Computed values

N diffusion along the coincidence interface of Ru(0001) with TiN(001), matched at 16:11 surface cells, rotated by 4.3°, TiN strained by 3.1% and -0.2% by RPBE (remark: the same calculation in r2SCAN missed its lab check; an idealized interface) → segregation energy from its most stable site in bulk Ru (negative if bound) -1.22 eV
Al transport along the (11-23)/[1-100] symmetric tilt grain boundary in hexagonal close-packed Ru by DFT-PBEsol (remark: the same calculation in r2SCAN missed its lab check) → segregation energy from its most stable site in bulk Ru (negative if bound) -0.84 eV
O diffusion along the coincidence interface of Ru(0001) with Ta-terminated WC-type TaN(0001), matched at 16:13 surface cells, rotated by 13.9°, TaN strained by 2.2% and 2.2% by DFT-PBEsol (remark: the same calculation in r2SCAN missed its lab check; an idealized interface) → segregation energy from its most stable site in bulk Ru (negative if bound) -3.81 eV
C diffusion along the coincidence interface of Ru(0001) with Si-terminated 3C-SiC(111), matched at 4:3 surface cells, rotated by 30°, SiC strained by 1.4% and 1.4% by RPBE (remark: the same calculation in r2SCAN missed its lab check; an idealized interface) → segregation energy from its most stable site in bulk Ru (negative if bound) -0.57 eV